Calculated properties

When Cl substituting for Se (site 3 of 4) in TiSnSe4 in P3m1 (1 in 16) is calculated with PBE+D3(BJ) (remark: doubtful), the substitution energy is -0.90 eV.
When Cu substituting for Zn (site 2 of 5) in HgZn5SeTe5 in P3m1 (1 in 15) is calculated with RPBE (remark: doubtful: the moment doesn't fit the electron count, so bands are partly filled on this k-mesh), the net spin moment of the cell is 0.503 μB and the largest spin moment on one atom is 0.082 μB.
When LiC$_6$ (10$\bar{1}$0) in P6/mmm, no. 191 (7.5 Å thin film) is calculated with MACE-MPA-0 (machine-learned potential), the surface energy is 3.72 J/m2.
We ran r²SCAN on a neutral C vacancy (next to 4 Si) in SnSiC$_2$ in P3m1, no. 156 (32 atoms per supercell, pure elements as reference) (remark: doubtful: it includes the strain energy of another functional's geometry) and found that its formation energy is 3.41 eV.
We ran GGA-PBE on BaTaS$_3$ (10$\bar{1}$0) in P6$_3$/mmc, no. 194 (18.0 Å thin film) and found that its mean distance to the nearest neighbour is 2.657 Å, its distance between the film's outermost nuclei is 16.17 Å and its shortest distance between two atoms is 2.471 Å.
When B substituting for C (next to 3 Hf and 3 Zr) in HfZr4C2N3 in Cm (1 in 6) is calculated with GGA-PBE, the density of states within about 0.4 eV of the Fermi level is 0.264 states/eV per atom.
We ran HSE06@PBE on Tl$_2$InSbS$_4$ in I$\bar{4}$2m, no. 121 and found that its calculated band gap is 1.61 eV.
We ran r²SCAN on MgCdHg2Te4 in Pmm2 and found that its lattice constant a is 4.639 Å, its lattice constant b is 9.271 Å, its lattice constant c is 6.510 Å, its density is 6.216 g/cm³, its mean distance to the nearest neighbour is 2.819 Å and its mean distance from Hg to its 4 nearest neighbours is 2.849 Å.
We ran GGA-PBE on WC-type MoP (11$\bar{2}$0) (8.1 Å thin film) and found that its mean distance to the nearest neighbour is 2.420 Å, its distance between the film's outermost nuclei is 6.746 Å and its shortest distance between two atoms is 2.388 Å.
We ran GGA-PBE on the (010) surface of Ag2CdSn in P21/m (4.8 Å film) and found that its mean distance to the nearest neighbour is 2.967 Å, its distance between the film's outermost nuclei is 2.730 Å and its shortest distance between two atoms is 2.964 Å.
We ran r²SCAN on the (110) surface of Li in Im-3m (9.7 Å film) and found that its surface energy is 0.50 J/m2.
When PdAuSn$_8$ in C222, no. 21 is calculated with GGA-PBE, the density of states within about 0.4 eV of the Fermi level is 0.452 states/eV per atom and the energy of mixing from AuSn4 and PdSn4 in the Ccce structure is 0.549 meV/atom.